First-principles data

## magnesium oxide, lithium substituting for magnesium next to nitrogen substituting for oxygen, charge 0, spin 1, about C2v symmetry, nucleus: Mg with 5 O at 2.00 to 2.09 Å and 1 N at 2.25 Å, 2.25 Å from the atom with the most spin
r2SCAN on HSE06 geometries results
remark: the isotropic part lacks core polarization
²⁵Mg isotropic hyperfine coupling constant: 0.69 MHz
²⁵Mg axial hyperfine parameter b (A∥ = a + 2b): -0.79 MHz